At the phonons at Γ and the response to a field (r2SCAN+rVV10) level, ordered Mg₀.₂₅Hg₀.₇₅Te [#215] (temperature: 600, bands: hse06, carriers: holes, doping: 19) shows a static permittivity entered in the AMSET transport calculation of 18.0 and an effective polar optical phonon energy of 11 meV.
At the r2SCAN+rVV10 level, AlSi₄C₄N [#31] (spin polarization neglected) shows an atomic volume of 10.3 Å^3/atom.
According to r2SCAN+rVV10, CaMg₅Bi₄ [#164] has a heat of formation of -0.50 eV atom⁻¹.
According to r2SCAN, NaAgSnS3 [Cc] has an atomic volume of 26.2 Å^3/atom.